When an O atom (bonded to 3 Ga; 2.39 Å from the defect) at an O vacancy holding one H (charge -1; as H on metal; the missing O was bonded to 2 In and 2 Ga; nearest metals In at 2.0 Å, In at 2.3 Å, Ga at 2.3 Å, Ga at 2.3 Å and In at 2.9 Å) in amorphous 3:2:1 indium-gallium-zinc oxide is calculated with r2SCAN (remark: not checked against measurements; a learned potential made the glass; it may ionize in a larger cell; metals trap two of the electrons, and in HSE06 such forms are almost never as stable as charge +1; without the cell's charged background, about 0.2 eV higher per unit of positive charge; with the core hole its sign may differ), the O 1s BE shift (initial state only) vs. mean O BE of the defect-free film is 0.53 eV and the initial-state O 1s core-level shift (CLS) from the same atom's binding energy in the pristine structure is 0.31 eV. When monoclinic P21/c HfO2 co-doped with Lu (12.5%) and Ta (12.5%) on the cation sublattice (fully relaxed Hf24Lu4Ta4O64 supercell, one special quasi-random structure) is calculated with LDA (remark: not checked against measurements), the calculated band-gap energy (counting any defect levels) is 3.3 eV.